Calculated properties

Cr₃MnGaSn [P4mm, #99] | PET-OMat-S (machine-learned potential) | bulk modulus K: 151 GPa
TiMoN2 [P4/mmm] | RPBE | bulk modulus K: 292 GPa